crystal; case; theory; remark; result
bare a-Al₂O₃ surface; "surface Al atom (bonded to 4 O, and to O of the adsorbate; 1.1 Å below the adsorbate-free surface's top heavy atom) beside intact adsorbed acetic acid, coverage 0.90 per nm²"; HSE06 ΔSCF on r²SCAN+rVV10 geometries; "one small patch, and a learned potential made the glass; at best metastable, as a reacted form is lower"; core-level Al 2p3/2 binding-energy shift (relative to the substrate's own line) 0.38 eV
bare AlN(10-10); "surface Al atom (bonded to 3 N, and to N of the adsorbate; level with the adsorbate-free surface's top heavy atom; one of 2 alike) beside the adsorbed product of the step N2H4 → NHNH2* + H* (N2H4 dissociates at a bond to H), coverage 1.08 per nm²"; r²SCAN ΔSCF on r²SCAN+rVV10 geometries; "its lab check passed, but had no case like this; the product may have lower forms"; "core-level Al 2p3/2 binding-energy shift (relative to the substrate's own line) 0.28 eV; initial-state part of the Al 2p3/2 shift (relative to the substrate's own line) 0.08 eV; final-state (screening) part of the Al 2p3/2 shift (relative to the substrate's own line) 0.20 eV"